First-principles data

Task: estimate the r2SCAN+D4 result for rhombohedral BiSbTe<sub>3</sub> in R3m.
Answer: total magnetic moment per atom 0.00 μ_B/atom

Task: estimate the DFT-HSE06 result for tetragonal LiMg<sub>2</sub>InTe<sub>4</sub> in I-42m.
Answer: total magnetic moment per atom 0.00 μ_B/atom

Task: estimate the DFT-r2SCAN result for orthorhombic Hf<sub>2</sub>Ge in Pnma (remark: the magnetic order is undecided).
Answer: total magnetic moment per atom 0.00 μ_B/atom

Q: What does DFT-r2SCAN give for A15 Ti<sub>3</sub>Ir (remark: the magnetic order is undecided)?
A: The total magnetic moment per atom is 0.09 μ_B/atom.

Task: estimate the r2SCAN+U result for Ti2VO4 in C2/c.
Answer: total magnetic moment per atom 0.00 μ_B/atom

Task: estimate the DFT-HSE06 result for cubic LaMn<sub>3</sub>Rh<sub>4</sub>O<sub>12</sub> in Im-3.
Answer: total magnetic moment per atom 0.00 μ_B/atom

Task: estimate the DFT-r2SCAN result for cubic ScAgZn<sub>4</sub> in F-43m.
Answer: total magnetic moment per atom 0.00 μ_B/atom

Q: What does DFT-r2SCAN give for monoclinic Sc<sub>5</sub>BSe<sub>4</sub> in C2/m?
A: The total magnetic moment per atom is 0.00 μ_B/atom.

Q: What does r2SCAN+rVV10 give for triclinic potassium plumbite (K<sub>2</sub>PbO<sub>2</sub>) in P-1?
A: The total magnetic moment per atom is 0.00 μ_B/atom.

Task: estimate the r2SCAN+rVV10 result for orthorhombic Ca<sub>3</sub>Rh<sub>2</sub>Bi<sub>3</sub> in Cmcm.
Answer: total magnetic moment per atom 0.00 μ_B/atom

Task: estimate the r2SCAN+rVV10 result for tetragonal Sc<sub>3</sub>Si<sub>6</sub>N<sub>11</sub> in P4bm.
Answer: total magnetic moment per atom 0.00 μ_B/atom

Q: What does DFT-r2SCAN give for cubic Cu<sub>7</sub>Au in Fm-3m?
A: The total magnetic moment per atom is 0.00 μ_B/atom.

Q: What does DFT-r2SCAN give for monoclinic Nd<sub>3</sub>Pd<sub>5</sub>Sn<sub>5</sub> in C2/m (remark: 4f moments left out)?
A: The total magnetic moment per atom is 0.00 μ_B/atom.

Q: What does DFT-r2SCAN give for triclinic LiNd(SeO<sub>4</sub>)<sub>2</sub> in P-1 (remark: 4f moments left out)?
A: The total magnetic moment per atom is 0.00 μ_B/atom.

Task: estimate the r2SCAN+rVV10 result for tetragonal Ge<sub>7</sub>IrTe<sub>16</sub> in I-4.
Answer: total magnetic moment per atom 0.00 μ_B/atom

Task: estimate the r2SCAN+rVV10 result for HgIn in R-3m.
Answer: total magnetic moment per atom 0.00 μ_B/atom

Task: estimate the DFT-r2SCAN result for Nb7Sn in Fmmm.
Answer: total magnetic moment per atom 0.00 μ_B/atom

Task: estimate the DFT-r2SCAN result for trigonal Ir<sub>3</sub>Si<sub>2</sub> in P-3m1.
Answer: total magnetic moment per atom 0.00 μ_B/atom

Q: What does r2SCAN+rVV10 give for orthorhombic silver metagermanate (Ag<sub>2</sub>GeO<sub>3</sub>) in P2<sub>1</sub>2<sub>1</sub>2<sub>1</sub>?
A: The total magnetic moment per atom is 0.00 μ_B/atom.

Q: What does r2SCAN+rVV10 give for tetragonal MgCdGe<sub>2</sub>P<sub>4</sub> in I-4?
A: The total magnetic moment per atom is 0.00 μ_B/atom.

Q: What does DFT-HSE06 give for SrZnOSe in P63mc?
A: The total magnetic moment per atom is 0.00 μ_B/atom.

Task: estimate the r2SCAN+rVV10 result for monoclinic NaTlBi in C2/m.
Answer: total magnetic moment per atom 0.00 μ_B/atom

Task: estimate the r2SCAN+rVV10 result for rhombohedral Mg(CH<sub>5</sub>N<sub>3</sub>)<sub>6</sub>(BH<sub>4</sub>)<sub>2</sub> in R-3.
Answer: total magnetic moment per atom 0.00 μ_B/atom

Task: estimate the DFT-r2SCAN result for tetragonal Ba<sub>3</sub>Ti<sub>2</sub>O<sub>7</sub> in I4/mmm.
Answer: total magnetic moment per atom 0.00 μ_B/atom

Q: What does DFT-r2SCAN give for MgSb4O8 in P1?
A: The total magnetic moment per atom is 0.00 μ_B/atom.

Task: estimate the DFT-r2SCAN result for TmY3Bi8Ta4O28 in P2/m (remark: 4f moments left out).
Answer: total magnetic moment per atom 0.00 μ_B/atom

Task: estimate the r2SCAN+rVV10 result for ZrAuIn in P-62m.
Answer: total magnetic moment per atom 0.00 μ_B/atom

Task: estimate the r2SCAN+U result for orthorhombic BaCrF<sub>5</sub> in P2<sub>1</sub>2<sub>1</sub>2<sub>1</sub>.
Answer: total magnetic moment per atom 0.00 μ_B/atom

Q: What does r2SCAN+U give for rhombohedral Sc<sub>3</sub>CrO<sub>6</sub> in R-3 (remark: the magnetic order is undecided)?
A: The total magnetic moment per atom is 0.30 μ_B/atom.

Task: estimate the DFT-r2SCAN result for cubic CuCr<sub>2</sub>Se<sub>4</sub> in Fd-3m.
Answer: total magnetic moment per atom 0.75 μ_B/atom
As measured, it has a saturation moment per atom of 0.706 μB (spinel, 4 K).

Task: estimate the r2SCAN+rVV10 result for monoclinic SrAs<sub>2</sub>P in C2/m.
Answer: total magnetic moment per atom 0.00 μ_B/atom

Q: What does DFT-r2SCAN give for cubic ScRh<sub>3</sub>B in Pm-3m?
A: The total magnetic moment per atom is 0.00 μ_B/atom.